Computed values

Q: What does vdW-DF-cx give for MoReSe4 [P-6m2] (remark: doubtful: it includes the strain energy of another functional's geometry)?
A: The ΔHf is -0.3 eV/atom.

Task: estimate the MACE-MPA-0 (machine-learned potential) result for ordered Ga0.5Al0.5Sb [Pmc21].
Answer: bulk modulus K 51 GPa

Q: What does r2SCAN give for Na2PtC2 [P-3m1] (remark: doubtful)?
A: The hole effective mass (harmonic mean over directions) is 0.510 m_0.

Task: estimate the r2SCAN+rVV10 result for MnCd2S3 [I-4m2] (cell parameters taken from MnHg2S3).
Answer: magnetic moment per atom 0.0 μB/atom

Q: What does CHGNet 0.3.0 (machine-learned potential) give for Cd2CrO4 [Fmmm] (remark: not the ground state; doubtful: it relaxed to a cell whose proportions differ from the given one's by over 8%)?
A: The average volume per atom is 12 Å3/atom.

Q: What does optB88-vdW give for TaSe2 [P63/mmc]?
A: The DOS near EF (about ±0.2 eV) is 0.837 states/eV per atom, the isotropic shear modulus μ (Hill approximation) is 21.85 GPa, the E_Hill is 56.46 GPa, the elastic tensor component C11 is 153.0 GPa, the elastic tensor component C12 is 52.81 GPa and the elastic tensor component C13 is 8.40 GPa.

Q: What does PBEsol+D3(BJ) give for Li3N [P6/mmm] (-0.5% uniaxial strain along [0001])?
A: The computed bandgap energy is 1.1 eV.
Experimentally, unstrained Li3N (P6/mmm) has a band gap of 2.2 eV (300 K).

Task: estimate the PBE result for Mg2HgZnO4 [P4mm] (P4mm order with 29% unlike pairs).
Answer: cell length a 3.011 angstrom, lattice parameter c 10.40 angstrom, volumetric mass density 6.666 g cm⁻³ and average nearest-neighbor distance 2.077 angstrom